Computed values

Within PBE, Hf2N2O [Imm2] is found to have a hole mass (harmonic mean over directions) of 1.875 m_e, a shear modulus (Hill average) of 22.30 GPa, a Young's modulus (Hill average) of 60.67 GPa, a Poisson's ratio (Hill average) of 0.360 and a longitudinal speed of sound in a polycrystal of 3.960 km/s.
Within BLYP, In7AlP6Sb2 [Pm] is found to have a formation energy of -0.28 eV/atom.
Within PBEsol, sodium antimonite [P4mm] (+2% biaxial (110) strain at constant perpendicular cell length) is found to have an energy relative to the unstrained cell of 4.168 meV/atom.
Mg2CdZnO4 [P3m1] (P3m1-type order, 10% pairs of dissimilar atoms) was studied in revPBE (remark: doubtful: it includes the strain energy of another functional's geometry), where its energy relative to the P3m1 order with 40% unlike pairs equals 5.874 meV/atom.
Within PBE+U, SrNiMn2O6 [C2/m] is found to have a formation energy of -1.96 eV/atom.
Within PBE, Co2Ni2SiGe [P-6m2] (6 GPa) is found to have a lattice constant a of 3.930 Å, a lattice constant c of 4.934 Å, a density of 8.456 g/cm³, a mean distance to the nearest neighbour of 2.321 Å, a shortest distance from Co to its first shell of neighbours of 2.269 Å and a longest distance from Co to its first shell of neighbours of 2.592 Å.
Within PET-MAD-S 1.6 (machine-learned potential), SiO2 [P6222] (+2% biaxial strain in the (11-20) plane) is found to have an energy relative to the unstrained cell of 7.079 meV/atom and a mean in-plane stress, positive in tension of 4.149 GPa.
pyrochlore gadolinium zirconate was studied in PBE+U, where its largest spin moment on one atom equals 6.840 μB.